DFT results

crystal & symmetry & theory & result \\
\hline
monoclinic Fe2(C2O4)(HPO4)2·4H2O & P21/c & r2SCAN+U+rVV10 shifted to the HSE06 gap & refractive index at 589 nm for light polarized nearly perpendicular to the ab plane 1.69; index of refraction along b at a wavelength of 589 nm 1.71; principal refractive index at 589 nm (6° from a) 1.71 \\
Ba3CaPd8 & R3m & DFT (r2SCAN) & resistivity–mean free path product along the worst axis 46.9 ×10⁻¹⁶ Ω m² \\
rhombohedral Ca2LaAl9 & R-3m & DFT (r2SCAN) & magnitude of the La quadrupole coupling constant 15.1 MHz; max. NQR freq. (La) 3.23 MHz \\
tetragonal Y4PtAg3 & P4/mmm & DFT (r2SCAN) & ħω_p 5.05 eV; root-mean-square Fermi velocity 6.10 ×10⁵ m/s; figure of merit ρ0λ 12.3 ×10⁻¹⁶ Ω m²; lowest plasma frequency ωp 4.97 eV; ωp,max 5.09 eV; ρλ product along the best axis 11.5 ×10⁻¹⁶ Ω m² \\